[PET-OMAD-S (machine-learned potential)] Li₄AsI (I4/mmm) (remark: without LO-TO splitting): highest optical phonon frequency at Γ = 339 cm^-1
[PET-MAD-S 1.6 (machine-learned potential)] Sn₅C₃ (P4̄3m): VRH shear modulus G = 40.65 GPa, Young's modulus (Voigt–Reuss–Hill average) = 105.7 GPa, elastic constant C11 = 126.6 GPa, elastic constant C12 = 69.19 GPa, elastic constant C44 = 51.33 GPa, Voigt-Reuss-Hill Poisson ratio ν_VRH = 0.300
[PBEsol+U] ZrHfSi₂O₈ (P2) (remark: doubtful): hole effective mass m_h* harmonically averaged over directions = 1.991 mₑ
[DFT (PBEsol)] ScInCd₃O₆ (R3m): hole effective mass m_h* harmonically averaged over directions = 1.129 mₑ
[PBE+D3] Cu₂AsCl (P6̄m2), at 8 GPa: DOS within ~0.4 eV of E_F = 0.261 states/eV per atom
[PBE+D3(BJ)] ZrPtS2Se2 (C2/m), +1% biaxial strain in the (100) plane: E_strain = 1.349 meV atom⁻¹, average in-plane stress (σ_xx + σ_yy)/2 (tensile > 0) = 1.094 GPa
[MACE-MPA-0 (machine-learned potential)] GaSbSeTe₂, 2D form (remark: without LO-TO splitting): highest optical phonon frequency at Γ = 233 cm^-1
[PBE+U] HgMnF₄ (I4/mcm): magnetization M = 0.00 μB per atom